Simulation summary

formula; symmetry; method; result
VTa2N3; R32; DFT-LDA; ΔHf -1.81 eV/atom
Zr6C5; #12; PET-OMAD-S (machine-learned potential); lowest optical phonon frequency at Γ (imaginary shown as negative) 181.7 cm-1
SnMn2CuO6; #146; PET-OMat-S (machine-learned potential); volume 11.2 Å^3/atom
ordered Zr0.5Ti1.5N2O; #38; r²SCAN; "highest Γ-point phonon frequency of the simulation cell 886.1 cm-1; mixing energy relative to Zr2N2O and Ti2N2O in the I4/mmm structure 24.59 meV atom⁻¹"